{"compound": "Zn2Al2O5", "space_group": "R3m", "system": "temperature: 300, mass of: Al, mass: 69.7", "method": "Boltzmann equation in r2SCAN, with Al's mass set to 69.7", "coherence fraction κC/(κP + κC) at 300 K from r2SCAN BTE calculations with one element's mass modified [%]": 2.60, "four-phonon scattering fraction for heat-carrying modes at 300 K from the Boltzmann transport equation with r2SCAN and an altered atomic mass for one element [%]": 6.0, "κ-weighted median phonon MFP at 300 K with mass substitution on one element (Boltzmann transport, r2SCAN meta-GGA) [nm]": 31.6, "BTE-calculated LTC along the a axis at 300 K using r2SCAN with one element assigned a different mass [W/(m K)]": 15.97, "κL along b at 300 K (r2SCAN, phonon BTE, modified mass for one element) [W/(m K)]": 15.97, "κL along c at 300 K (r2SCAN BTE, mass of one atomic species changed) [W/(m K)]": 11.53}
{"compound": "GaAl₂N₃", "space_group": "Cmc2₁", "system": "temperature: 300, mass of: Al, mass: 69.7", "method": "Boltzmann equation in r2SCAN, with Al's mass set to 69.7", "coherence fraction κC/(κP + κC) at 300 K from r2SCAN BTE calculations with one element's mass modified [%]": 0.14, "four-phonon scattering fraction for heat-carrying modes at 300 K from the Boltzmann transport equation with r2SCAN and an altered atomic mass for one element [%]": 5.1, "κ-weighted median phonon MFP at 300 K with mass substitution on one element (Boltzmann transport, r2SCAN meta-GGA) [nm]": 380.8, "BTE-calculated LTC along the a axis at 300 K using r2SCAN with one element assigned a different mass [W/(m K)]": 208.49, "κL along b at 300 K (r2SCAN, phonon BTE, modified mass for one element) [W/(m K)]": 225.99, "κL along c at 300 K (r2SCAN BTE, mass of one atomic species changed) [W/(m K)]": 229.52}
{"compound": "MgZn4Te5", "space_group": "I-4", "system": "temperature: 300, mass of: Mg, mass: 65.4", "method": "Boltzmann equation in r2SCAN+rVV10, with Mg's mass set to 65.4", "coherence fraction κC/(κP + κC) at 300 K from r2SCAN BTE calculations with one element's mass modified [%]": 1.07, "four-phonon scattering fraction for heat-carrying modes at 300 K from the Boltzmann transport equation with r2SCAN and an altered atomic mass for one element [%]": 21.1, "κ-weighted median phonon MFP at 300 K with mass substitution on one element (Boltzmann transport, r2SCAN meta-GGA) [nm]": 388.1, "BTE-calculated LTC along the a axis at 300 K using r2SCAN with one element assigned a different mass [W/(m K)]": 13.25, "κL along b at 300 K (r2SCAN, phonon BTE, modified mass for one element) [W/(m K)]": 13.25, "κL along c at 300 K (r2SCAN BTE, mass of one atomic species changed) [W/(m K)]": 13.06}
{"compound": "PbSi3Te4", "space_group": "R3m", "system": "temperature: 300, mass of: Pb, mass: 72.6", "method": "Boltzmann equation in r2SCAN+rVV10, with Pb's mass set to 72.6", "coherence fraction κC/(κP + κC) at 300 K from r2SCAN BTE calculations with one element's mass modified [%]": 15.92, "four-phonon scattering fraction for heat-carrying modes at 300 K from the Boltzmann transport equation with r2SCAN and an altered atomic mass for one element [%]": 11.5, "κ-weighted median phonon MFP at 300 K with mass substitution on one element (Boltzmann transport, r2SCAN meta-GGA) [nm]": 4.5, "BTE-calculated LTC along the a axis at 300 K using r2SCAN with one element assigned a different mass [W/(m K)]": 1.30, "κL along b at 300 K (r2SCAN, phonon BTE, modified mass for one element) [W/(m K)]": 1.30, "κL along c at 300 K (r2SCAN BTE, mass of one atomic species changed) [W/(m K)]": 1.16}
{"compound": "CuZn2GaTe4", "space_group": "I-42m", "system": "temperature: 300, mass of: Ga, mass: 28.0", "method": "Boltzmann equation in r2SCAN+rVV10, with Ga's mass set to 28", "coherence fraction κC/(κP + κC) at 300 K from r2SCAN BTE calculations with one element's mass modified [%]": 0.88, "four-phonon scattering fraction for heat-carrying modes at 300 K from the Boltzmann transport equation with r2SCAN and an altered atomic mass for one element [%]": 16.9, "κ-weighted median phonon MFP at 300 K with mass substitution on one element (Boltzmann transport, r2SCAN meta-GGA) [nm]": 196.9, "BTE-calculated LTC along the a axis at 300 K using r2SCAN with one element assigned a different mass [W/(m K)]": 12.71, "κL along b at 300 K (r2SCAN, phonon BTE, modified mass for one element) [W/(m K)]": 12.71, "κL along c at 300 K (r2SCAN BTE, mass of one atomic species changed) [W/(m K)]": 12.75}
{"compound": "1T-GeS2", "space_group": "P-3m1", "system": "temperature: 300, mass of: Ge, mass: 118.7", "method": "Boltzmann equation in r2SCAN+rVV10, with Ge's mass set to 118.7", "coherence fraction κC/(κP + κC) at 300 K from r2SCAN BTE calculations with one element's mass modified [%]": 1.00, "four-phonon scattering fraction for heat-carrying modes at 300 K from the Boltzmann transport equation with r2SCAN and an altered atomic mass for one element [%]": 4.0, "κ-weighted median phonon MFP at 300 K with mass substitution on one element (Boltzmann transport, r2SCAN meta-GGA) [nm]": 43.9, "BTE-calculated LTC along the a axis at 300 K using r2SCAN with one element assigned a different mass [W/(m K)]": 10.60, "κL along b at 300 K (r2SCAN, phonon BTE, modified mass for one element) [W/(m K)]": 10.60, "κL along c at 300 K (r2SCAN BTE, mass of one atomic species changed) [W/(m K)]": 1.89}
{"compound": "cadmium silicon phosphide", "space_group": "I4̄2d", "system": "temperature: 300, mass of: Si, mass: 118.7", "method": "Boltzmann equation in r2SCAN+rVV10, with Si's mass set to 118.7", "coherence fraction κC/(κP + κC) at 300 K from r2SCAN BTE calculations with one element's mass modified [%]": 0.55, "four-phonon scattering fraction for heat-carrying modes at 300 K from the Boltzmann transport equation with r2SCAN and an altered atomic mass for one element [%]": 12.3, "κ-weighted median phonon MFP at 300 K with mass substitution on one element (Boltzmann transport, r2SCAN meta-GGA) [nm]": 349.2, "BTE-calculated LTC along the a axis at 300 K using r2SCAN with one element assigned a different mass [W/(m K)]": 18.46, "κL along b at 300 K (r2SCAN, phonon BTE, modified mass for one element) [W/(m K)]": 18.46, "κL along c at 300 K (r2SCAN BTE, mass of one atomic species changed) [W/(m K)]": 18.03}
{"compound": "LaZnPO", "space_group": "P4/nmm", "system": "temperature: 300, mass of: P, mass: 74.9", "method": "Boltzmann equation in r2SCAN, with P's mass set to 74.9", "coherence fraction κC/(κP + κC) at 300 K from r2SCAN BTE calculations with one element's mass modified [%]": 1.88, "four-phonon scattering fraction for heat-carrying modes at 300 K from the Boltzmann transport equation with r2SCAN and an altered atomic mass for one element [%]": 7.1, "κ-weighted median phonon MFP at 300 K with mass substitution on one element (Boltzmann transport, r2SCAN meta-GGA) [nm]": 18.6, "BTE-calculated LTC along the a axis at 300 K using r2SCAN with one element assigned a different mass [W/(m K)]": 8.88, "κL along b at 300 K (r2SCAN, phonon BTE, modified mass for one element) [W/(m K)]": 8.88, "κL along c at 300 K (r2SCAN BTE, mass of one atomic species changed) [W/(m K)]": 3.61}
{"compound": "LiNbO3-type zinc metastannate", "space_group": "R3c", "system": "temperature: 300, mass of: Zn, mass: 6.9", "method": "Boltzmann equation in r2SCAN, with Zn's mass set to 6.9", "coherence fraction κC/(κP + κC) at 300 K from r2SCAN BTE calculations with one element's mass modified [%]": 2.93, "four-phonon scattering fraction for heat-carrying modes at 300 K from the Boltzmann transport equation with r2SCAN and an altered atomic mass for one element [%]": 9.0, "κ-weighted median phonon MFP at 300 K with mass substitution on one element (Boltzmann transport, r2SCAN meta-GGA) [nm]": 64.0, "BTE-calculated LTC along the a axis at 300 K using r2SCAN with one element assigned a different mass [W/(m K)]": 11.54, "κL along b at 300 K (r2SCAN, phonon BTE, modified mass for one element) [W/(m K)]": 11.54, "κL along c at 300 K (r2SCAN BTE, mass of one atomic species changed) [W/(m K)]": 12.82}
{"compound": "CaSiTeO₆", "space_group": "P312", "system": "temperature: 300, mass of: Ca, mass: 10.0", "method": "Boltzmann equation in r2SCAN, with Ca's mass set to 10", "coherence fraction κC/(κP + κC) at 300 K from r2SCAN BTE calculations with one element's mass modified [%]": 1.43, "four-phonon scattering fraction for heat-carrying modes at 300 K from the Boltzmann transport equation with r2SCAN and an altered atomic mass for one element [%]": 2.1, "κ-weighted median phonon MFP at 300 K with mass substitution on one element (Boltzmann transport, r2SCAN meta-GGA) [nm]": 54.3, "BTE-calculated LTC along the a axis at 300 K using r2SCAN with one element assigned a different mass [W/(m K)]": 22.44, "κL along b at 300 K (r2SCAN, phonon BTE, modified mass for one element) [W/(m K)]": 22.44, "κL along c at 300 K (r2SCAN BTE, mass of one atomic species changed) [W/(m K)]": 7.34}
{"compound": "chalcopyrite MgSnP₂", "system": "temperature: 300, grain: 20, mass of: P, mass: 74.9", "method": "Boltzmann equation in r2SCAN+rVV10, with P's mass set to 74.9", "coherence fraction κC/(κP + κC) at 300 K from r2SCAN BTE calculations with one element's mass modified [%]": 0.88, "four-phonon scattering fraction for heat-carrying modes at 300 K from the Boltzmann transport equation with r2SCAN and an altered atomic mass for one element [%]": 8.9, "κ-weighted median phonon MFP at 300 K with mass substitution on one element (Boltzmann transport, r2SCAN meta-GGA) [nm]": 251.2, "BTE-calculated LTC along the a axis at 300 K using r2SCAN with one element assigned a different mass [W/(m K)]": 16.73, "κL along b at 300 K (r2SCAN, phonon BTE, modified mass for one element) [W/(m K)]": 16.73, "κL along c at 300 K (r2SCAN BTE, mass of one atomic species changed) [W/(m K)]": 18.20}
{"compound": "AgMgInTe3", "space_group": "Cm", "system": "temperature: 300, mass of: Ag, mass: 63.5", "method": "Boltzmann equation in r2SCAN+rVV10, with Ag's mass set to 63.5", "coherence fraction κC/(κP + κC) at 300 K from r2SCAN BTE calculations with one element's mass modified [%]": 2.58, "four-phonon scattering fraction for heat-carrying modes at 300 K from the Boltzmann transport equation with r2SCAN and an altered atomic mass for one element [%]": 32.3, "κ-weighted median phonon MFP at 300 K with mass substitution on one element (Boltzmann transport, r2SCAN meta-GGA) [nm]": 45.8, "BTE-calculated LTC along the a axis at 300 K using r2SCAN with one element assigned a different mass [W/(m K)]": 2.06, "κL along b at 300 K (r2SCAN, phonon BTE, modified mass for one element) [W/(m K)]": 2.51, "κL along c at 300 K (r2SCAN BTE, mass of one atomic species changed) [W/(m K)]": 1.91}
{"compound": "ScSe2", "space_group": "C2/m", "system": "temperature: 300, mass of: Sc, mass: 300.0", "method": "Boltzmann equation in r2SCAN, with Sc's mass set to 300", "coherence fraction κC/(κP + κC) at 300 K from r2SCAN BTE calculations with one element's mass modified [%]": 1.79, "four-phonon scattering fraction for heat-carrying modes at 300 K from the Boltzmann transport equation with r2SCAN and an altered atomic mass for one element [%]": 10.9, "κ-weighted median phonon MFP at 300 K with mass substitution on one element (Boltzmann transport, r2SCAN meta-GGA) [nm]": 36.0, "BTE-calculated LTC along the a axis at 300 K using r2SCAN with one element assigned a different mass [W/(m K)]": 1.88, "κL along b at 300 K (r2SCAN, phonon BTE, modified mass for one element) [W/(m K)]": 5.37, "κL along c at 300 K (r2SCAN BTE, mass of one atomic species changed) [W/(m K)]": 4.92}
{"compound": "aluminum selenate", "space_group": "R3̄", "system": "temperature: 300, mass of: Se, mass: 32.1", "method": "Boltzmann equation in r2SCAN, with Se's mass set to 32.1", "coherence fraction κC/(κP + κC) at 300 K from r2SCAN BTE calculations with one element's mass modified [%]": 31.00, "four-phonon scattering fraction for heat-carrying modes at 300 K from the Boltzmann transport equation with r2SCAN and an altered atomic mass for one element [%]": 17.0, "κ-weighted median phonon MFP at 300 K with mass substitution on one element (Boltzmann transport, r2SCAN meta-GGA) [nm]": 11.4, "BTE-calculated LTC along the a axis at 300 K using r2SCAN with one element assigned a different mass [W/(m K)]": 2.55, "κL along b at 300 K (r2SCAN, phonon BTE, modified mass for one element) [W/(m K)]": 2.55, "κL along c at 300 K (r2SCAN BTE, mass of one atomic species changed) [W/(m K)]": 2.17}
{"compound": "AlSiCN", "space_group": "P3m1", "system": "temperature: 300, mass of: Si, mass: 73.0", "method": "Boltzmann equation in r2SCAN, with Si's mass set to 73", "coherence fraction κC/(κP + κC) at 300 K from r2SCAN BTE calculations with one element's mass modified [%]": 0.03, "four-phonon scattering fraction for heat-carrying modes at 300 K from the Boltzmann transport equation with r2SCAN and an altered atomic mass for one element [%]": 1.6, "κ-weighted median phonon MFP at 300 K with mass substitution on one element (Boltzmann transport, r2SCAN meta-GGA) [nm]": 546.3, "BTE-calculated LTC along the a axis at 300 K using r2SCAN with one element assigned a different mass [W/(m K)]": 289.71, "κL along b at 300 K (r2SCAN, phonon BTE, modified mass for one element) [W/(m K)]": 289.71, "κL along c at 300 K (r2SCAN BTE, mass of one atomic species changed) [W/(m K)]": 174.68}
{"compound": "BaTa₂O₃(PO₄)₂", "space_group": "R3̄c", "system": "temperature: 300, mass of: Ta, mass: 92.9", "method": "Boltzmann equation in r2SCAN, with Ta's mass set to 92.9", "coherence fraction κC/(κP + κC) at 300 K from r2SCAN BTE calculations with one element's mass modified [%]": 25.49, "four-phonon scattering fraction for heat-carrying modes at 300 K from the Boltzmann transport equation with r2SCAN and an altered atomic mass for one element [%]": 14.8, "κ-weighted median phonon MFP at 300 K with mass substitution on one element (Boltzmann transport, r2SCAN meta-GGA) [nm]": 5.0, "BTE-calculated LTC along the a axis at 300 K using r2SCAN with one element assigned a different mass [W/(m K)]": 2.00, "κL along b at 300 K (r2SCAN, phonon BTE, modified mass for one element) [W/(m K)]": 2.00, "κL along c at 300 K (r2SCAN BTE, mass of one atomic species changed) [W/(m K)]": 1.31}
{"compound": "Cd₂SiS₄", "space_group": "I4̄2m", "system": "temperature: 300, mass of: S, mass: 79.8", "method": "Boltzmann equation in r2SCAN, with S's mass set to 79.8", "coherence fraction κC/(κP + κC) at 300 K from r2SCAN BTE calculations with one element's mass modified [%]": 2.62, "four-phonon scattering fraction for heat-carrying modes at 300 K from the Boltzmann transport equation with r2SCAN and an altered atomic mass for one element [%]": 18.2, "κ-weighted median phonon MFP at 300 K with mass substitution on one element (Boltzmann transport, r2SCAN meta-GGA) [nm]": 89.7, "BTE-calculated LTC along the a axis at 300 K using r2SCAN with one element assigned a different mass [W/(m K)]": 2.67, "κL along b at 300 K (r2SCAN, phonon BTE, modified mass for one element) [W/(m K)]": 2.67, "κL along c at 300 K (r2SCAN BTE, mass of one atomic species changed) [W/(m K)]": 4.14}
{"compound": "Zr₃WN₆", "space_group": "Cmc2₁", "system": "temperature: 300, mass of: Zr, mass: 178.5", "method": "Boltzmann equation in r2SCAN, with Zr's mass set to 178.5", "coherence fraction κC/(κP + κC) at 300 K from r2SCAN BTE calculations with one element's mass modified [%]": 6.00, "four-phonon scattering fraction for heat-carrying modes at 300 K from the Boltzmann transport equation with r2SCAN and an altered atomic mass for one element [%]": 4.0, "κ-weighted median phonon MFP at 300 K with mass substitution on one element (Boltzmann transport, r2SCAN meta-GGA) [nm]": 46.1, "BTE-calculated LTC along the a axis at 300 K using r2SCAN with one element assigned a different mass [W/(m K)]": 6.72, "κL along b at 300 K (r2SCAN, phonon BTE, modified mass for one element) [W/(m K)]": 4.42, "κL along c at 300 K (r2SCAN BTE, mass of one atomic species changed) [W/(m K)]": 7.43}
{"compound": "Sr₃SbBO₃", "space_group": "P6₃/mmc", "system": "temperature: 300, mass of: Sr, mass: 300.0", "method": "Boltzmann equation in r2SCAN+rVV10, with Sr's mass set to 300", "coherence fraction κC/(κP + κC) at 300 K from r2SCAN BTE calculations with one element's mass modified [%]": 3.26, "four-phonon scattering fraction for heat-carrying modes at 300 K from the Boltzmann transport equation with r2SCAN and an altered atomic mass for one element [%]": 8.4, "κ-weighted median phonon MFP at 300 K with mass substitution on one element (Boltzmann transport, r2SCAN meta-GGA) [nm]": 44.6, "BTE-calculated LTC along the a axis at 300 K using r2SCAN with one element assigned a different mass [W/(m K)]": 2.78, "κL along b at 300 K (r2SCAN, phonon BTE, modified mass for one element) [W/(m K)]": 2.78, "κL along c at 300 K (r2SCAN BTE, mass of one atomic species changed) [W/(m K)]": 2.37}
{"compound": "delafossite copper indium oxide", "system": "temperature: 300, mass of: In, mass: 45.0", "method": "Boltzmann equation in r2SCAN, with In's mass set to 45", "coherence fraction κC/(κP + κC) at 300 K from r2SCAN BTE calculations with one element's mass modified [%]": 0.40, "four-phonon scattering fraction for heat-carrying modes at 300 K from the Boltzmann transport equation with r2SCAN and an altered atomic mass for one element [%]": 8.3, "κ-weighted median phonon MFP at 300 K with mass substitution on one element (Boltzmann transport, r2SCAN meta-GGA) [nm]": 63.9, "BTE-calculated LTC along the a axis at 300 K using r2SCAN with one element assigned a different mass [W/(m K)]": 25.64, "κL along b at 300 K (r2SCAN, phonon BTE, modified mass for one element) [W/(m K)]": 25.64, "κL along c at 300 K (r2SCAN BTE, mass of one atomic species changed) [W/(m K)]": 44.96}
{"compound": "ZnIn₂SnP₄", "space_group": "I4̄2m", "system": "temperature: 300, mass of: Zn, mass: 24.3", "method": "Boltzmann equation in r2SCAN+rVV10, with Zn's mass set to 24.3", "coherence fraction κC/(κP + κC) at 300 K from r2SCAN BTE calculations with one element's mass modified [%]": 0.20, "four-phonon scattering fraction for heat-carrying modes at 300 K from the Boltzmann transport equation with r2SCAN and an altered atomic mass for one element [%]": 20.2, "κ-weighted median phonon MFP at 300 K with mass substitution on one element (Boltzmann transport, r2SCAN meta-GGA) [nm]": 402.4, "BTE-calculated LTC along the a axis at 300 K using r2SCAN with one element assigned a different mass [W/(m K)]": 31.89, "κL along b at 300 K (r2SCAN, phonon BTE, modified mass for one element) [W/(m K)]": 31.89, "κL along c at 300 K (r2SCAN BTE, mass of one atomic species changed) [W/(m K)]": 30.71}
{"compound": "chalcopyrite silver aluminum telluride", "system": "temperature: 300, mass of: Ag, mass: 6.9", "method": "Boltzmann equation in r2SCAN, with Ag's mass set to 6.9", "coherence fraction κC/(κP + κC) at 300 K from r2SCAN BTE calculations with one element's mass modified [%]": 2.42, "four-phonon scattering fraction for heat-carrying modes at 300 K from the Boltzmann transport equation with r2SCAN and an altered atomic mass for one element [%]": 18.1, "κ-weighted median phonon MFP at 300 K with mass substitution on one element (Boltzmann transport, r2SCAN meta-GGA) [nm]": 60.2, "BTE-calculated LTC along the a axis at 300 K using r2SCAN with one element assigned a different mass [W/(m K)]": 4.34, "κL along b at 300 K (r2SCAN, phonon BTE, modified mass for one element) [W/(m K)]": 4.34, "κL along c at 300 K (r2SCAN BTE, mass of one atomic species changed) [W/(m K)]": 4.03}
{"compound": "PbAu₂F₈", "space_group": "P1̄", "system": "temperature: 300, mass of: Pb, mass: 118.7", "method": "Boltzmann equation in r2SCAN+rVV10, with Pb's mass set to 118.7", "coherence fraction κC/(κP + κC) at 300 K from r2SCAN BTE calculations with one element's mass modified [%]": 11.99, "four-phonon scattering fraction for heat-carrying modes at 300 K from the Boltzmann transport equation with r2SCAN and an altered atomic mass for one element [%]": 12.6, "κ-weighted median phonon MFP at 300 K with mass substitution on one element (Boltzmann transport, r2SCAN meta-GGA) [nm]": 14.1, "BTE-calculated LTC along the a axis at 300 K using r2SCAN with one element assigned a different mass [W/(m K)]": 2.05, "κL along b at 300 K (r2SCAN, phonon BTE, modified mass for one element) [W/(m K)]": 1.34, "κL along c at 300 K (r2SCAN BTE, mass of one atomic species changed) [W/(m K)]": 2.11}
{"compound": "CaMg₃SiN₄", "space_group": "I4₁/a", "system": "temperature: 300, mass of: Ca, mass: 87.6", "method": "Boltzmann equation in r2SCAN, with Ca's mass set to 87.6", "coherence fraction κC/(κP + κC) at 300 K from r2SCAN BTE calculations with one element's mass modified [%]": 25.28, "four-phonon scattering fraction for heat-carrying modes at 300 K from the Boltzmann transport equation with r2SCAN and an altered atomic mass for one element [%]": 7.1, "κ-weighted median phonon MFP at 300 K with mass substitution on one element (Boltzmann transport, r2SCAN meta-GGA) [nm]": 50.3, "BTE-calculated LTC along the a axis at 300 K using r2SCAN with one element assigned a different mass [W/(m K)]": 3.70, "κL along b at 300 K (r2SCAN, phonon BTE, modified mass for one element) [W/(m K)]": 3.70, "κL along c at 300 K (r2SCAN BTE, mass of one atomic species changed) [W/(m K)]": 3.60}
{"compound": "ZnInAlTe₄", "space_group": "I4̄", "system": "temperature: 300, mass of: Al, mass: 114.8", "method": "Boltzmann equation in r2SCAN, with Al's mass set to 114.8", "coherence fraction κC/(κP + κC) at 300 K from r2SCAN BTE calculations with one element's mass modified [%]": 1.02, "four-phonon scattering fraction for heat-carrying modes at 300 K from the Boltzmann transport equation with r2SCAN and an altered atomic mass for one element [%]": 9.4, "κ-weighted median phonon MFP at 300 K with mass substitution on one element (Boltzmann transport, r2SCAN meta-GGA) [nm]": 96.6, "BTE-calculated LTC along the a axis at 300 K using r2SCAN with one element assigned a different mass [W/(m K)]": 4.08, "κL along b at 300 K (r2SCAN, phonon BTE, modified mass for one element) [W/(m K)]": 4.08, "κL along c at 300 K (r2SCAN BTE, mass of one atomic species changed) [W/(m K)]": 5.10}
{"compound": "Li₂ZnSiTe₄", "space_group": "I4̄2m", "system": "temperature: 300, mass of: Li, mass: 107.9", "method": "Boltzmann equation in r2SCAN, with Li's mass set to 107.9", "coherence fraction κC/(κP + κC) at 300 K from r2SCAN BTE calculations with one element's mass modified [%]": 3.35, "four-phonon scattering fraction for heat-carrying modes at 300 K from the Boltzmann transport equation with r2SCAN and an altered atomic mass for one element [%]": 13.3, "κ-weighted median phonon MFP at 300 K with mass substitution on one element (Boltzmann transport, r2SCAN meta-GGA) [nm]": 64.7, "BTE-calculated LTC along the a axis at 300 K using r2SCAN with one element assigned a different mass [W/(m K)]": 3.13, "κL along b at 300 K (r2SCAN, phonon BTE, modified mass for one element) [W/(m K)]": 3.13, "κL along c at 300 K (r2SCAN BTE, mass of one atomic species changed) [W/(m K)]": 1.61}
{"compound": "zinc telluride", "system": "temperature: 300, mass of: Zn, mass: 4.0", "method": "Boltzmann equation in r2SCAN, with Zn's mass set to 4", "coherence fraction κC/(κP + κC) at 300 K from r2SCAN BTE calculations with one element's mass modified [%]": 1.00, "four-phonon scattering fraction for heat-carrying modes at 300 K from the Boltzmann transport equation with r2SCAN and an altered atomic mass for one element [%]": 16.0, "κ-weighted median phonon MFP at 300 K with mass substitution on one element (Boltzmann transport, r2SCAN meta-GGA) [nm]": 276.8, "BTE-calculated LTC along the a axis at 300 K using r2SCAN with one element assigned a different mass [W/(m K)]": 40.20, "κL along b at 300 K (r2SCAN, phonon BTE, modified mass for one element) [W/(m K)]": 40.20, "κL along c at 300 K (r2SCAN BTE, mass of one atomic species changed) [W/(m K)]": 40.20}
{"compound": "BeCdGe₂As₄", "space_group": "I4̄", "system": "temperature: 300, mass of: Cd, mass: 200.6", "method": "Boltzmann equation in r2SCAN, with Cd's mass set to 200.6", "coherence fraction κC/(κP + κC) at 300 K from r2SCAN BTE calculations with one element's mass modified [%]": 0.40, "four-phonon scattering fraction for heat-carrying modes at 300 K from the Boltzmann transport equation with r2SCAN and an altered atomic mass for one element [%]": 9.2, "κ-weighted median phonon MFP at 300 K with mass substitution on one element (Boltzmann transport, r2SCAN meta-GGA) [nm]": 276.1, "BTE-calculated LTC along the a axis at 300 K using r2SCAN with one element assigned a different mass [W/(m K)]": 11.54, "κL along b at 300 K (r2SCAN, phonon BTE, modified mass for one element) [W/(m K)]": 11.54, "κL along c at 300 K (r2SCAN BTE, mass of one atomic species changed) [W/(m K)]": 8.42}
{"compound": "Be₂Si₂As₃P", "space_group": "C2", "system": "temperature: 300, mass of: Si, mass: 72.6", "method": "Boltzmann equation in r2SCAN, with Si's mass set to 72.6", "coherence fraction κC/(κP + κC) at 300 K from r2SCAN BTE calculations with one element's mass modified [%]": 0.06, "four-phonon scattering fraction for heat-carrying modes at 300 K from the Boltzmann transport equation with r2SCAN and an altered atomic mass for one element [%]": 5.6, "κ-weighted median phonon MFP at 300 K with mass substitution on one element (Boltzmann transport, r2SCAN meta-GGA) [nm]": 347.4, "BTE-calculated LTC along the a axis at 300 K using r2SCAN with one element assigned a different mass [W/(m K)]": 54.22, "κL along b at 300 K (r2SCAN, phonon BTE, modified mass for one element) [W/(m K)]": 53.48, "κL along c at 300 K (r2SCAN BTE, mass of one atomic species changed) [W/(m K)]": 53.33}
{"compound": "Zn₂InPN₄", "space_group": "Pmn2₁", "system": "temperature: 300, mass of: In, mass: 65.4", "method": "Boltzmann equation in r2SCAN, with In's mass set to 65.4", "coherence fraction κC/(κP + κC) at 300 K from r2SCAN BTE calculations with one element's mass modified [%]": 0.56, "four-phonon scattering fraction for heat-carrying modes at 300 K from the Boltzmann transport equation with r2SCAN and an altered atomic mass for one element [%]": 3.6, "κ-weighted median phonon MFP at 300 K with mass substitution on one element (Boltzmann transport, r2SCAN meta-GGA) [nm]": 276.2, "BTE-calculated LTC along the a axis at 300 K using r2SCAN with one element assigned a different mass [W/(m K)]": 31.62, "κL along b at 300 K (r2SCAN, phonon BTE, modified mass for one element) [W/(m K)]": 26.04, "κL along c at 300 K (r2SCAN BTE, mass of one atomic species changed) [W/(m K)]": 33.48}
{"compound": "ordered MgTe₀.₇₅Se₀.₂₅", "space_group": "P4̄m2", "system": "temperature: 300, mass of: Mg, mass: 112.4", "method": "Boltzmann equation in r2SCAN+rVV10, with Mg's mass set to 112.4", "coherence fraction κC/(κP + κC) at 300 K from r2SCAN BTE calculations with one element's mass modified [%]": 1.00, "four-phonon scattering fraction for heat-carrying modes at 300 K from the Boltzmann transport equation with r2SCAN and an altered atomic mass for one element [%]": 16.0, "κ-weighted median phonon MFP at 300 K with mass substitution on one element (Boltzmann transport, r2SCAN meta-GGA) [nm]": 95.6, "BTE-calculated LTC along the a axis at 300 K using r2SCAN with one element assigned a different mass [W/(m K)]": 6.69, "κL along b at 300 K (r2SCAN, phonon BTE, modified mass for one element) [W/(m K)]": 6.69, "κL along c at 300 K (r2SCAN BTE, mass of one atomic species changed) [W/(m K)]": 5.74}
{"compound": "chalcopyrite ZnSnP2", "space_group": "I-42d", "system": "temperature: 300, mass of: Sn, mass: 72.6", "method": "Boltzmann equation in r2SCAN, with Sn's mass set to 72.6", "coherence fraction κC/(κP + κC) at 300 K from r2SCAN BTE calculations with one element's mass modified [%]": 0.78, "four-phonon scattering fraction for heat-carrying modes at 300 K from the Boltzmann transport equation with r2SCAN and an altered atomic mass for one element [%]": 11.6, "κ-weighted median phonon MFP at 300 K with mass substitution on one element (Boltzmann transport, r2SCAN meta-GGA) [nm]": 385.5, "BTE-calculated LTC along the a axis at 300 K using r2SCAN with one element assigned a different mass [W/(m K)]": 37.61, "κL along b at 300 K (r2SCAN, phonon BTE, modified mass for one element) [W/(m K)]": 37.61, "κL along c at 300 K (r2SCAN BTE, mass of one atomic species changed) [W/(m K)]": 37.32}